Calculated properties

When chalcopyrite ZnSnP2 (I-42d) is calculated with r2SCAN+rVV10, the quadrupole splitting of ¹¹⁹Sn is 0.02 mm/s.
When Sr2Sn (Pnma) is calculated with r2SCAN+rVV10, the quadrupole splitting of ¹¹⁹Sn is 0.16 mm/s.